Computed values

[HSE06 on r2SCAN geometries] amorphous GaZnO_x (Ga/Zn = 1/5), O atom (bonded to 4 Zn; 3.61 Å from the defect) at an O vacancy with one H 2.5 Å away (charge -1; as H on metal; the missing O was bonded to 1 Ga and 3 Zn; the metals nearest to the vacant site are Ga at 1.6 Å, Zn at 1.6 Å, Zn at 1.7 Å, Zn at 2.5 Å and Ga at 3.2 Å) (remark: such values missed their lab check; a learned potential made the glass; metals trap two of the electrons, and in HSE06 such forms are almost never as stable as charge +1): quadrupole coupling C_Q of ¹⁷O = 2.35 MHz
[r2SCAN] amorphous 1:3:2 indium-gallium-zinc oxide, O atom (bonded to 2 Ga and 1 Zn; 3.99 Å from the defect) at an O vacancy with one H 3.6 Å away (charge -1; as H on metal; the missing O was bonded to 1 Ga and 3 Zn; the metals nearest to the vacant site are Zn at 1.2 Å, Ga at 1.6 Å, Zn at 2.4 Å, Ga at 3.0 Å and Ga at 3.5 Å) (remark: such values missed their lab check; a learned potential made the glass; metals trap two of the electrons, and in HSE06 such forms are almost never as stable as charge +1): quadrupole coupling C_Q of ¹⁷O = 4.27 MHz, field-gradient asymmetry η = 0.22
[HSE06 on r2SCAN geometries] amorphous 1:4:1 indium-gallium-zinc oxide, O atom (bonded to 2 In, 1 Ga and 1 Zn; 3.42 Å from the defect) at an O vacancy (charge 0; the missing O was bonded to 2 Ga; nearest metals Ga at 1.7 Å, Ga at 1.7 Å, Zn at 2.7 Å, Ga at 2.9 Å and Zn at 3.1 Å) (remark: such values missed their lab check; a learned potential made the glass): quadrupole coupling C_Q of ¹⁷O = -3.43 MHz
[LAK on r2SCAN geometries] amorphous In-Ga-Zn oxide (In:Ga:Zn = 5:1:6), O atom (bonded to 1 In and 3 Zn at 1.90 to 2.38 Å), defect-free, quenched sample 7 (remark: such values missed their lab check; a learned potential made the glass): quadrupole coupling C_Q of ¹⁷O = -2.54 MHz
[LAK on r2SCAN geometries] amorphous InGaO_x (In/Ga = 2/1), O atom (bonded to 3 In; 3.32 Å from the defect) at an O vacancy (charge 0; the missing O was bonded to 1 In and 2 Ga; nearest metals In at 1.5 Å, Ga at 1.9 Å, In at 3.2 Å, Ga at 3.2 Å and Ga at 3.4 Å) (remark: such values missed their lab check; a learned potential made the glass; includes a lasting rearrangement of the glass): quadrupole coupling C_Q of ¹⁷O = 4.91 MHz
[HSE06 on r2SCAN geometries] amorphous 3:1:1 indium-gallium-zinc oxide, O atom (bonded to 3 In and 1 Zn; 3.61 Å from the defect) at an O vacancy (charge +2; the missing O was bonded to 2 In, 1 Ga and 1 Zn; nearest metals Zn at 2.3 Å, In at 2.5 Å, In at 2.7 Å, Ga at 2.9 Å and In at 3.1 Å) (remark: such values missed their lab check; a learned potential made the glass): quadrupole coupling C_Q of ¹⁷O = 2.29 MHz
[r2SCAN] amorphous 2:3:1 indium-gallium-zinc oxide, O atom (bonded to 1 In, 1 Ga and 1 Zn; 3.49 Å from the defect) at interstitial H (charge -1; as H on metal; nearest metals Ga at 1.6 Å, Ga at 2.3 Å, Ga at 2.5 Å, Ga at 2.7 Å and Ga at 3.0 Å) (remark: such values missed their lab check; a learned potential made the glass; usually not the lowest form at this charge): quadrupole coupling C_Q of ¹⁷O = 4.82 MHz, field-gradient asymmetry η = 0.89
[r2SCAN] amorphous GaZnO_x (Ga/Zn = 2/1), O atom (bonded to 3 Ga and 1 Zn; 3.05 Å from the defect) at an O vacancy (charge 0; the missing O was bonded to 2 Ga and 1 Zn; nearest metals Ga at 1.4 Å, Ga at 1.5 Å, Zn at 2.1 Å, Zn at 3.1 Å and Ga at 3.1 Å) (remark: such values missed their lab check; a learned potential made the glass): quadrupole coupling C_Q of ¹⁷O = -3.06 MHz, field-gradient asymmetry η = 0.36
[r2SCAN with semicore states] amorphous InGaZnO4 (cooled at 3 K/ps), O atom (bonded to 2 In and 2 Ga at 1.92 to 2.37 Å), defect-free, quenched sample 6 (remark: such values missed their lab check; a learned potential made the glass): quadrupole coupling C_Q of ¹⁷O = -2.16 MHz
[r2SCAN] amorphous InZnO_x (In/Zn = 1/5), O atom (bonded to 1 In and 3 Zn; 3.50 Å from the defect) at interstitial H (charge +1; as a hydroxyl; nearest metals Zn at 2.2 Å, Zn at 2.4 Å, Zn at 2.6 Å, Zn at 2.7 Å and In at 2.8 Å) (remark: such values missed their lab check; a learned potential made the glass): quadrupole coupling C_Q of ¹⁷O = 1.30 MHz, field-gradient asymmetry η = 0.66
[HSE06 on r2SCAN geometries] amorphous In-Ga oxide (In:Ga = 3:1), O atom (bonded to 2 In and 1 Ga; 3.89 Å from the defect) at interstitial H (charge -1; as a hydroxyl; nearest metals In at 2.4 Å, Ga at 2.6 Å, In at 2.6 Å, In at 2.7 Å and In at 2.8 Å) (remark: such values missed their lab check; a learned potential made the glass; it may ionize in a larger cell; metals trap two of the electrons, and in HSE06 such forms are almost never as stable as charge +1): quadrupole coupling C_Q of ¹⁷O = 3.91 MHz
[r2SCAN] amorphous In-Ga-Zn oxide (In:Ga:Zn = 1:1:2), O atom (bonded to 1 In, 1 Ga and 2 Zn; 2.74 Å from the defect) at an O vacancy holding two H (charge 0; as two H on metals; the missing O was bonded to 2 In and 2 Zn; nearest metals Zn at 1.8 Å, In at 2.2 Å, In at 2.4 Å, Zn at 2.6 Å and Ga at 3.3 Å) (remark: such values missed their lab check; a learned potential made the glass): quadrupole coupling C_Q of ¹⁷O = -1.40 MHz, field-gradient asymmetry η = 0.85
[LAK on r2SCAN geometries] amorphous InGaO_x (In/Ga = 1/5), O atom (bonded to 3 Ga at 1.84 to 1.89 Å) (the 2nd highest in coupling of 3 such), no defects, quench #6 (remark: such values missed their lab check; a learned potential made the glass): quadrupole coupling C_Q of ¹⁷O = 4.93 MHz
[LAK on r2SCAN geometries] amorphous In-Ga-Zn oxide (In:Ga:Zn = 3:1:2), O atom (bonded to 3 In and 2 Zn; 3.95 Å from the defect) at an O vacancy holding two H (charge 0; as two H on metals; the missing O was bonded to 1 In and 2 Zn; nearest metals Zn at 2.0 Å, In at 2.0 Å, Zn at 2.3 Å, In at 3.2 Å and Ga at 3.5 Å) (remark: such values missed their lab check; a learned potential made the glass; the sign means little, as η is near 1): quadrupole coupling C_Q of ¹⁷O = -2.40 MHz
[r2SCAN] amorphous InZnO_x (In/Zn = 1/2), O atom (bonded to 1 In and 3 Zn; 2.63 Å from the defect) at interstitial H (charge +1; as a hydroxyl; nearest metals Zn at 2.4 Å, Zn at 2.5 Å, Zn at 2.6 Å, Zn at 2.7 Å and In at 2.7 Å) (remark: such values missed their lab check; a learned potential made the glass): quadrupole coupling C_Q of ¹⁷O = 5.02 MHz, field-gradient asymmetry η = 0.32
[LAK on r2SCAN geometries] amorphous GaZnO_x (Ga/Zn = 1/1), O atom (bonded to 2 Ga and 1 Zn; 3.38 Å from the defect) at an O vacancy holding one H (charge -1; as H on metal; the missing O was bonded to 1 Ga and 2 Zn; nearest metals Zn at 1.5 Å, Zn at 2.1 Å, Ga at 2.7 Å, Ga at 2.9 Å and Ga at 3.4 Å) (remark: such values missed their lab check; a learned potential made the glass; metals trap two of the electrons): quadrupole coupling C_Q of ¹⁷O = 4.58 MHz